DFT results

4H-SiC, Fe_Si, substitutional site 2b, coordination number 4 with C ligands, mean bond length at the site 1.89 Å; DFT-r2SCAN; unpaired-electron count n_unp at a net charge of +2: 2; unpaired-electron count n_unp at a net charge of -1: 5; unpaired-electron count n_unp at a net charge of -2: 4; m_loc(Fe), q = +2, PAW-sphere projection: 2.01 Bohr magnetons; m_loc(Fe), q = -1, PAW-sphere projection: 3.65 Bohr magnetons; m_loc(Fe), q = -2, PAW-sphere projection: 3.17 Bohr magnetons
m-HfO2, Ru_Hf; DFT-r2SCAN (remark: the spin is unsure); unpaired-electron count n_unp at a net charge of +3: 1; unpaired-electron count n_unp at a net charge of +2: 2; unpaired-electron count n_unp at a net charge of +1: 3; unpaired-electron count n_unp at a net charge of 0: 2; unpaired-electron count n_unp at a net charge of -1: 1; unpaired-electron count n_unp at a net charge of -2: 0.0
ferroelectric LiTaO3 in R3c, H on O's site; DFT-r2SCAN; unpaired-electron count n_unp at a net charge of +1: 0.0; unpaired-electron count n_unp at a net charge of 0: 1
YAG (Y3Al5O12), Ru_Y; DFT-r2SCAN (remark: the spin is unsure); unpaired-electron count n_unp at a net charge of +2: 1; unpaired-electron count n_unp at a net charge of -1: 4; unpaired-electron count n_unp at a net charge of -2: 1; unpaired-electron count n_unp at a net charge of -3: 0.0; m_loc(Ru), q = +2, PAW-sphere projection: 0.69 Bohr magnetons; m_loc(Ru), q = -1, PAW-sphere projection: 3.41 Bohr magnetons
InAl7N8 in Cm, Be on Al's site, an ordered alloy, on the 4b site with 4 N neighbours at a mean 1.89 Å; DFT-r2SCAN; unpaired-electron count n_unp at a net charge of 0: 1; unpaired-electron count n_unp at a net charge of -1: 0.0
ordered InAs0.25P0.75 in P-43m, B_i, atomically ordered alloy; r²SCAN+rVV10 (remark: the spin is unsure; a lower state may be missing); unpaired-electron count n_unp at a net charge of +3: 0.0; unpaired-electron count n_unp at a net charge of +1: 0.0; unpaired-electron count n_unp at a net charge of 0: 1; m_loc(B), q = 0, PAW-sphere projection: 0.10 Bohr magnetons
hexagonal La2O3 in P-3m1, Ti_i; DFT-r2SCAN (remark: the spin is unsure; a lower state may be missing); unpaired-electron count n_unp at a net charge of +4: 0.0; unpaired-electron count n_unp at a net charge of +2: 2; unpaired-electron count n_unp at a net charge of +1: 3; unpaired-electron count n_unp at a net charge of 0: 2
tetragonal perovskite BaTiO3, W_i; DFT-r2SCAN (remark: the perfect host is probably unstable at 0 K; the spin is unsure; a lower state may be missing; the guest may have taken a host atom's site); unpaired-electron count n_unp at a net charge of +6: 0.0; unpaired-electron count n_unp at a net charge of +4: 2; unpaired-electron count n_unp at a net charge of +3: 1